transition state for fluorine diffusion into stepped molybdenum(321), θ_F = 10.8 nm⁻² (6 atoms/cell), least-bound adatom between its lowest on-surface minimum and its lowest subsurface minimum at depth ≤ 2.15 Å, rest of the adlayer still adsorbed
functional: rev-vdW-DF2
F vib. freq. (fixed host, lower of 2 modes ⊥ to path): 411 cm⁻¹
F vibrational frequency (higher of two transverse modes, frozen lattice): 518 cm⁻¹

monoclinic hafnium dioxide, defect pair of a W-for-Hf substitution and a Sn-for-Hf substitution, charge +1, spin 1/2, about C1 symmetry, nucleus: O with 1 W at 1.97 Å and 2 Hf at 2.10 to 2.17 Å, 1.97 Å from the atom with the most spin
functional: DD-PBE0 on HSE06 geometries
¹⁷O A_iso: 0.27 MHz
anisotropic ¹⁷O hyperfine coupling constant b (A∥ = a + 2b): -5.66 MHz
¹⁷O NQCC: -2.93 MHz
atomic spin population (Voronoi partitioning): 0.037 electrons

gaseous SeCl(NHtBu), name: (tert-butylamido)chloroselenium
functional: G0W0@ωB97X-D3(BJ)//ωB97X-D3(BJ)
remark: not checked against measurements
BE of occupied level 15 (levels counted from the highest, degeneracies grouped): 21.1 eV
BE of occupied level 16 (levels counted from the highest, degeneracies grouped): 22.7 eV
BE of occupied level 17 (levels counted from the highest, degeneracies grouped): 24.7 eV
BE of occupied level 18 (levels counted from the highest, degeneracies grouped): 25.4 eV
BE of occupied level 19 (levels counted from the highest, degeneracies grouped): 28.6 eV

pristine amorphous InGaZnO₄, band of the rock of CH3 bonded to Al (mixed with the rock of CH3 bonded to Ga; the highest in wavenumber of 4 such; one mode per cell) at the reacting site before the step AlMe2* → AlMe* + Me* (earlier: AlMe3 monomer dissociates at its bond to Me), in-plane cell area of 1.2 nm²
functional: rev-vdW-DF2
remark: not checked against measurements; one small patch, and a learned potential made the glass
IR intensity per cell with the field normal to the surface: 8.3 km/mol

interstitial H in amorphous In-Al-Zn oxide (In:Al:Zn = 3:1:2), charge +1, as a hydroxyl whose O is bonded to Al at 1.80 Å, In at 2.22 Å, with the next O 2.63 Å from H
functional: r2SCAN
remark: a learned potential made the glass; this method's wavenumbers just missed their lab check
harmonic O–H stretch wavenumber: 3780 cm⁻¹
O–H bond distance: 0.963 Å
Bader charge on H: 0.59 e

a single Zn adatom at a B step (with a triangular microfacet) of Pd(111)
functional: transition-state theory on RPBE with PBEsol's prefactor
remark: the same calculation in r2SCAN+rVV10 missed its lab check on barriers; the slab's magnetism may be an artefact
hopping rate per path along the step edge, at its foot, at 25 °C: 1.5e+08 s⁻¹
hopping rate per path along the step edge, at its foot, at 100 °C: 9.9e+08 s⁻¹
hopping rate per path along the step edge, at its foot, at 250 °C: 8.8e+09 s⁻¹
hopping rate per path along the step edge, at its foot, at 400 °C: 3e+10 s⁻¹

monoclinic zirconium oxide (P2₁/c, No. 14), In-for-Zr substitution, N_defect = 1e20 cm^-3, charge state -1, free-carrier scattering omitted
functional: HSE06 (partly with r2SCAN force constants) + T-matrix and Boltzmann transport
remark: the same calculation in r2SCAN missed its lab check on dopants that give free carriers; the defect's scattering is probably a little low; the host's anharmonic force constants fit less well than usual
mean phonon-defect scattering rate τ⁻¹ at a frequency of 3 THz: 27 ns⁻¹
mean phonon-defect scattering rate τ⁻¹ at a frequency of 4 THz: 47 ns⁻¹
mean phonon-defect scattering rate τ⁻¹ at a frequency of 6 THz: 39 ns⁻¹

initially clean Ge(100)-p(2×2) with buckled dimers after adsorption of 3.1 S atoms per nm², reaction H2S(g) → S(surface) + H2(g), surface area of 1.28 nm² per cell
functional: (RPA+rSE)@PBEsol//r2SCAN+rVV10
remark: r2SCAN+rVV10 missed its lab check on metals; a rebuilt layer, which a real surface needn't reach
ΔEr averaged over coverage from 0 to this value: -1.09 eV

(0001) face of β-Si₃N₄ carrying 6.0 Si–H and 6.0 NH per nm², etch step (*N)2(*NH)SiH + H2O(g) → (*N)2SiH(OH)···*NH2 (H2O adding across the Si-N back bond (to *NH)), simulation cell of 1.50 nm²
functional: HSE06-D3(BJ)//r2SCAN+rVV10
remark: not checked against measurements
binding energy of the reactant to the surface (negative if bound): -0.38 eV
relative energy of the product (separated reactants = 0): 0.57 eV

sinoite (disilicon dinitride oxide), Ni-for-Si substitution, charge 0, spin 2, about C1 symmetry, nucleus: O with 2 Si at 1.61 to 1.63 Å, 3.77 Å from the atom with the most spin
functional: r2SCAN on HSE06 geometries
remark: in a test radical the isotropic part was over 25% off the all-electron value
¹⁷O A_iso: -2.75 MHz
anisotropic ¹⁷O hyperfine coupling constant b (A∥ = a + 2b): -1.01 MHz

(Ca, Ti) co-doped layered hexagonal AlN with 8.33% Ca and 8.33% Ti on the cation sites, layers held flat, wz (0001) in-plane lattice, ε∥ = +3%, 1 SQS, Al₄₀Ca₄Ti₄N₄₈
functional: r2SCAN+rVV10
effective coordination number of aluminum: 4.1
mean bond distance of Al to its bonded neighbours: 1.909 Å
effective coordination number of calcium: 4.8
mean bond distance of Ca to its bonded neighbours: 2.183 Å
effective coordination number of titanium: 4.6
mean bond distance of Ti to its bonded neighbours: 1.965 Å

amorphous indium gallium zinc oxide with an atomic ratio of In:Ga:Zn = 1:2:1, O atom (neighbours Ga at 1.83 Å (which has 4 O), Ga at 1.85 Å (5 O), Zn at 1.97 Å (4 O), Ga at 2.31 Å (4 O); 3.03 Å from the defect) at an O vacancy (charge 0; the missing O was bonded to 1 In and 2 Ga; nearest metals Ga at 1.5 Å, Ga at 1.6 Å, In at 2.3 Å, Zn at 2.9 Å and Zn at 2.9 Å)
functional: HSE06 ΔSCF on r2SCAN geometries
remark: not checked against measurements; a learned potential made the glass
O 1s chemical shift in binding energy, referenced to the average of all O sites in the defect-free film: -0.05 eV

α-Al2O3 (R-3c), Ga on Al's site next to interstitial Cu, charge +2, spin 1/2, about C1 symmetry, nucleus: Ga with 6 O at 1.86 to 2.17 Å, part of the defect, 3.76 Å from the atom with the most spin
functional: HSE06
remark: the isotropic part lacks core polarization
principal value of A(⁶⁹Ga) closest to zero: 3.82 MHz
gallium-69 hyperfine parameter along the principal axis of second-strongest coupling: 4.02 MHz
⁶⁹Ga A-tensor eigenvalue of largest magnitude: 7.77 MHz

clean GaAs(111)A-2×2, reaction AsH2C(CH3)3(g) → AsHC(CH3)3* + H* (dissociative adsorption; AsHC(CH3)3 goes to the Ga atom and H to the As atom) at two bonded surface atoms (bare Ga and bare As), 1.66 nm² cell
functional: r2SCAN+rVV10
q_Bader of the reacting Ga atom at the TS: 0.68 e
q_Bader of the reacting H atom at the TS: 0.00 e

IrCp(CO)2 adsorbed on Ir(111) precovered with 1.9 (Cp) per nm², 1.61 nm² cell
functional: rev-vdW-DF2
remark: this method missed its lab check on clean surfaces; an adsorbate's ring lies on the surface, and has nearly left its metal; the layer has a lower arrangement that the search missed
E_ads (negative if bound): -3.08 eV
change in adsorption energy relative to the clean surface (positive = weaker binding): 0.48 eV

α-cristobalite SiO2(101) with 4.9 single silanols per nm², Si atom (in C6H18ClSb2Si2; bonded to 3 C and Sb; one of 2 alike) of the adsorbed product of the step O-SbCl2* + Sb(SiMe3)3 → O-SbCl(Sb(SiMe3)2)* + SiMe3Cl (earlier: SbCl3 binds at O-H and loses Cl as HCl), coverage 0.61 per nm²
functional: PBEsol ΔSCF on r2SCAN+rVV10 geometries
remark: not checked against measurements; the product may have lower forms; less sure, as electrons probably drifted into a level that the hole pulls down
core-level Si 2p3/2 binding-energy shift (relative to Si bonded to 3 C and Sb in gaseous Sb(SiMe3)3): 0.11 eV

amorphous In-Ga-Zn oxide (In:Ga:Zn = 2:1:2), Zn atom (bonded to 4 O; 2.41 Å from the defect) at an O vacancy holding one H (charge +1; as H on metal; the missing O was bonded to 1 In, 1 Ga and 1 Zn; nearest metals Ga at 1.7 Å, In at 2.3 Å, Zn at 2.4 Å, In at 3.3 Å and Zn at 3.3 Å)
functional: r2SCAN
remark: such values missed their lab check; a learned potential made the glass
⁶⁷Zn quadrupole coupling C_Q (eQV_zz/h): 23.4 MHz
asymmetry parameter of the nuclear quadrupole interaction: 0.86

wurtzite aluminium nitride, defect pair of a vacancy on the Al sublattice and a Hf-for-Al substitution, charge +1, spin 3/2, about Cs symmetry, nucleus: Al with 4 N at 1.87 to 1.88 Å, 1.87 Å from the atom with the most spin, mean of 2 alike
functional: HSE06
remark: the ground state is unsure; the isotropic part lacks core polarization
²⁷Al Fermi contact coupling A_iso: -9.55 MHz
b(²⁷Al) = (A∥ − A_iso)/2: 0.39 MHz

NiI₂–NiSi(010) adsorption system (nickel/silicon surface termination, Miller indices in the b < a < c setting)
functional: RPBE//rev-vdW-DF2
remark: the same calculation in rev-vdW-DF2 missed its lab check on binding energies
ΔG of adsorption at 200 °C and a pressure of 10 Pa, harmonic adsorbate model: -1.61 eV
ΔG of adsorption at 300 °C and a pressure of 10 Pa, harmonic adsorbate model: -1.34 eV
ΔG of adsorption at 400 °C and a pressure of 10 Pa, harmonic adsorbate model: -1.06 eV

wurtzite zinc monoxide, defect pair of a Si-for-Zn substitution and an Ag-for-Zn substitution, charge +1, C1 symmetry, atom: the defect's Si, with 4 O as neighbours
functional: r2SCAN
Einstein frequency along the stiffest axis (all other atoms fixed): 656 cm⁻¹
second-highest vibrational wavenumber from the single-atom partial Hessian (all other atoms frozen): 607 cm⁻¹
single-atom vibrational frequency in the softest direction with all other atoms frozen: 602 cm⁻¹

O vacancy near the amorphous SiO₂/β-Ga₂O₃(2̄01) interface, site 6.1 Å inside β-Ga₂O₃, measured from interface 2, coordinated by 4 Ga
functional: HISS
remark: one site in one model; shallow levels aren't counted
stable charge state at EF = VBM of β-Ga₂O₃: 2 e
equilibrium charge state for EF at EC of β-Ga₂O₃: 0.00 e

Si(OSiH₃)₂F-OSiH₃ + NH₂OH(aq) (Si–O cleavage, attack via the etchant's O, SiO₂ cluster model), 1 M etchant, 3 more waters treated explicitly, associative channel
functional: LC-ωPBE-D3(BJ)/SMD//B3LYP-D4
remark: this method missed its lab check
relative Gibbs energy of the pre-reactive complex (25 °C, separated reactants as zero): 26.3 kJ/mol
Gibbs energy of activation Δ‡G for TS1 measured from the isolated reactants (formation of the Si-O bond, 25 °C): 42.6 kJ/mol
Gibbs free energy of the first intermediate (adduct) relative to the separated reactants at 25 °C: 15.0 kJ/mol
relative Gibbs energy of the adduct INT2 (25 °C, separated reactants as zero): 72.9 kJ/mol
Gibbs free energy of the product complex relative to the separated reactants at 25 °C: 24.0 kJ/mol

SiH3SiH2SiH2 adsorbed on Si-terminated CoSi2(111) precovered with 1.8 PF3 per nm², 1.12 nm² cell
functional: optB88-vdW//rev-vdW-DF2
remark: the same calculation in rev-vdW-DF2 missed its lab check on clean surfaces
formation energy with SiH₄(g) and H₂(g) as reference states: -0.90 eV

Mo₃Al (Pm3̄n, No. 223), interstitial C atom, lowest-energy site, C coordinated by 4 Mo and 2 Al, C referenced to diamond
functional: RPBE on rescaled r2SCAN geometries
remark: not checked against measurements
solution energy without ZPE correction: 2.38 eV

copper (Cu) (Fm3̄m, No. 225), complex of two tantalum atoms replacing two copper atoms, 4.42 Å pair in a 108-site cell, parent sites 4.37 Å apart, 2 host atoms common to both first shells
functional: RPBE on rescaled r2SCAN geometries
remark: the same calculation in r2SCAN missed its lab check on indium's pairs in Cu and Ag; the interaction reaches far, so further shells and periodic images may matter
pair binding energy (positive when binding is favorable): 0.195 eV

bare TiN(100), Si atom (bonded to 2 Cl, and to N and Ti of the surface) of intact adsorbed SiCl2, coverage 0.86 per nm²
functional: PBEsol ΔSCF on r2SCAN+rVV10 geometries
remark: its lab check passed, but had no case like this
Si 2p3/2 BE (vs. EF, one-point calibration to experiment): 101.15 eV

nickel monoaluminide (NiAl) (Pm3̄m, No. 221), random substitution of aluminum by magnesium, 12% of Al sites, equivalent to 6.1 per 100 total lattice sites, no thermal vibrations, isotropic average
functional: PBEsol + Kubo-Greenwood
residual resistivity ρ0: 3.9 μΩ-cm
concentration-normalised residual resistivity of the defects: 0.64 μΩ cm per % of sites

aqueous oxidation of the Si-H bond of SiH-H on an edge of a ten-atom cage cut from silicon and capped with H, as on a (100) face (a cluster model of silicon) by ClO⁻, reactants plus 3 explicit H2O, etchant conc. 1 M, multistep oxidative route
functional: ωB97M-V/SMD//B3LYP-D4
remark: this method missed its lab check
relative Gibbs energy of the pre-reactive complex (25 °C, separated reactants as zero): 35.2 kJ/mol
ΔG of the adduct intermediate with respect to the separate reactants at 25 °C: 46.1 kJ/mol
ΔG of TS2 relative to the separated reactants (H–O formation, Si–H and O–Cl cleavage, 25 °C): 94.5 kJ/mol
Gibbs free energy of the product complex relative to the separated reactants at 25 °C: -364.8 kJ/mol

bixbyite In2O3 (Ia-3), N on O's site next to Ti on In's site, charge 0, C1 symmetry, local vibrational mode: the 2nd highest of 3, mostly of atoms other than the defect's N, in a phonon gap
functional: HSE06 at r2SCAN's lattice
remark: its lab check passed, but had no case like this; the structure may be metastable in r2SCAN
ν_harm: 271 cm⁻¹

Ruddlesden-Popper Sr5Sn4O13, stress-free, space group Cmc21, the ideal Ruddlesden-Popper cell's axes a ≤ b
functional: PBEsol
remark: not checked against measurements
mean interoctahedral B–X–B bond angle: 156.7 °
greatest deviation of any interaxial angle from 90°: 0.1 °

perovskite BaTiO₃:Y,Al (1 Y_Ba + 1 Al_Ti per 8 f.u.), single special quasi-random structure, zero-stress relaxed, space group Cm (No. 8), pseudocubic axes with a ≤ b ≤ c, monodomain, 0 K, constant-strain conditions
functional: LDA
remark: the same calculation in r2SCAN+rVV10 missed its lab check; the cell is polar, so this may be a frozen ferroelectric's response
dielectric constant along b between fields of ±1 MV/cm: 158
induced polarisation along the b axis at 1 MV/cm, in the stiffer sense: 10.03 μC/cm²
energy storage density at 1 MV/cm along b, in the stiffer direction: 4.39 J/cm³
ΔPb from 0 to 1 MV/cm (E ∥ b, softer sense): 17.81 μC/cm²
stored energy density at 1 MV/cm along the b axis for the softer field polarity: 6.26 J/cm³

gaseous RhH(PF3)3, name: hydridotris(trifluorophosphine)rhodium
functional: binary-encounter-Bethe (BEB) theory on G0W0 levels//ωB97X-D3(BJ)
remark: not checked against measurements
total ionization cross section at an incident electron energy of 10 eV: 0.187 Å²
total ionization cross section at an incident electron energy of 12 eV: 0.928 Å²
total ionization cross section at an incident electron energy of 15 eV: 2.37 Å²
total ionization cross section at an incident electron energy of 20 eV: 5.67 Å²
total ionization cross section at an incident electron energy of 30 eV: 12.9 Å²
total ionization cross section at an incident electron energy of 50 eV: 20.2 Å²